Computed values

DFT-r2SCAN gives Zr2PtGe2 (C2/m) an elastic constant (C46) of 10.6 GPa.